Simulation summary

According to r²SCAN+rVV10, a parallel bilayer of H-WTe2 on PtS2 midway between AbC AbA and AbC BcB stacking (sites lettered from the bottom, anions in capitals, strained to a common lattice) (remark: not checked against measurements) has an energy relative to AbC AbA stacking of 9.27 meV per unit cell, a distance from the top atomic plane of the lower layer to the bottom atomic plane of the upper layer of 3.382 Å and an electrostatic potential jump from the vacuum below to the vacuum above of 278.9 mV.